{"formula": "NiIBr", "case": "2D slab", "xc": "HSEsol", "magnetization M [μB per atom]": 0.67}